DFT results

When a (0001) thin film of Nb2Mn (≈11-Å-thick layer, film plane {111} in the underlying cubic frame, outermost Nb exchanged for Zr) is calculated with PBE, the mean nearest-neighbour (NN) spacing is 2.658 Å, the thickness t measured between outermost atomic centres is 10.58 Å and the substituent–host NN distance in the slab is 2.794 Å.

We ran rev-vdW-DF2 on a nanosheet of orthorhombic stannous selenide in Pnma (thickness of 2 layers) and found that its mean nearest-neighbour (NN) spacing is 2.745 Å, its thickness t measured between outermost atomic centres is 8.745 Å and its average layer spacing d_avg is 5.832 Å.

We ran PBEsol on the (100) surface of NaSn2 in Fmmm (11.6 Å film) and found that its mean nearest-neighbour (NN) spacing is 3.099 Å, its film thickness measured between the outermost atomic centers is 9.500 Å and its shortest interatomic distance d_min is 2.956 Å.

When the (11-20) surface of GaAlSb2 in P3m1 (11.0 Å film) is calculated with PBE, the mean nearest-neighbour (NN) spacing is 2.673 Å, the film thickness measured between the outermost atomic centers is 9.262 Å and the shortest interatomic distance d_min is 2.645 Å.

When a (0001) thin film of Mg3Cd (approximately 10 Å thick, with Pb on the outermost Cd sites) is calculated with PBE, the mean nearest-neighbour (NN) spacing is 3.117 Å, the thickness t measured between outermost atomic centres is 7.823 Å and the substituent–host NN distance in the slab is 3.150 Å.

When a (100) film of IrCo2Ni (about 10 Å thick ({100} on the underlying tetragonal axes), with Pt for the outermost Co) is calculated with PBE, the mean nearest-neighbour (NN) spacing is 2.503 Å, the thickness t measured between outermost atomic centres is 9.018 Å and the substituent–host NN distance in the slab is 2.546 Å.

We ran PBE on the (11-20) face of YLuSe2F2 in R-3m (film 8.1 angstroms in thickness) and found that its mean nearest-neighbour (NN) spacing is 2.448 Å, its film thickness measured between the outermost atomic centers is 6.503 Å and its shortest interatomic distance d_min is 2.187 Å.

When the (001) face of rock-salt lead monosulfide (film 12.0 angstroms in thickness) is calculated with PBE, the mean nearest-neighbour (NN) spacing is 2.742 Å, the film thickness measured between the outermost atomic centers is 8.932 Å and the shortest interatomic distance d_min is 2.736 Å.

When the (11-20) face of gallium sesquitelluride in R-3m (film 4.1 angstroms in thickness) is calculated with PBEsol, the mean nearest-neighbour (NN) spacing is 2.618 Å, the film thickness measured between the outermost atomic centers is 3.102 Å and the shortest interatomic distance d_min is 2.573 Å.

When a sheet of HfZrS3Se in Pm (2 layers) is calculated with PBE+D3(BJ), the mean nearest-neighbour (NN) spacing is 2.561 Å, the thickness t measured between outermost atomic centres is 8.959 Å and the average layer spacing d_avg is 5.875 Å.

We ran r2SCAN on the (10-10) face of hexagonal nickel monoselenide in P63/mmc (film 6.3 angstroms in thickness) and found that its mean nearest-neighbour (NN) spacing is 2.426 Å, its film thickness measured between the outermost atomic centers is 5.099 Å and its shortest interatomic distance d_min is 2.410 Å.

We ran PBE on the (010) face of PtPd2Ni3Si3 in Amm2 (film 10.6 angstroms in thickness) and found that its mean nearest-neighbour (NN) spacing is 2.355 Å, its film thickness measured between the outermost atomic centers is 9.278 Å and its shortest interatomic distance d_min is 2.300 Å.